Computed values

Calculations on a complex of an aluminum vacancy defect and oxygen substituting for nitrogen in 2H-AlN (charge -1, spin 1/2, about C1 symmetry, nucleus: Al with 4 N at 1.87 to 1.89 Å, 1.88 Å from the atom with the most spin) with PBEsol on HSE06 geometries (remark: the sign means little, as η is near 1) yield an e²qQ/h of ²⁷Al of 2.85 MHz.